Calculated properties

1. YLuPAsO8 [I-4m2]: LDA+U effective mass of electrons 0.58 m_0